Simulation summary

We ran rVV10 on Bi on the Te site (Bi_Te) in VPt2Se4Te2 (space group C2/m) (1/6 substitution) and found that its substitution energy is 0.1 eV. We ran SevenNet-0 (machine-learned potential) on a two-dimensional (2D) nanosheet of TiSn3S7Se (space group Pm) (1 layer thick) (remark: doubtful: it includes the strain energy of another functional's geometry) and found that its heat of formation is -0.6 eV atom⁻¹. When Cu on the Nb site (CuNb) in WC-type NbN (1/18 substitution) is calculated with DFT-HSE06, the mean density of states in a window of roughly ±0.4 eV centred on E_F is 0.095 states/eV per atom. When HfTiV2Se8 (space group C2/m) is calculated with r2SCAN+D3(BJ), the mean interlayer spacing ⟨d⟩ is 6.093 Å. We ran DFT-PBEsol on Mg4Hf4Cu3AgIn4 (space group P-43m) and found that its heat of formation is -0.1 eV atom⁻¹. When a (100) slab of Ba2MgF6 (thickness ≈ 8 Å, indices referred to the ordered cell, H substituted for the outermost F) is calculated with DFT-r2SCAN, the electron affinity (EA) is 0.9 eV. We ran PBEsol+DMFT on Ni on the Te site (NiTe) in TeO2 (space group P212121) (12.5% Ni doping) and found that its maximum long-time d-shell magnetic moment in the paramagnetic phase is 1.879 Bohr magnetons and its instantaneous d-shell moment (maximum over sites) is 1.916 Bohr magnetons. We ran DFT-r2SCAN on neutral antisite Rh on the Ta sublattice (RhTa) in TaRh2Ga (space group P4/mmm) (simulation box of 32 atoms) and found that its max. displacement of host atoms is 0.168 Å.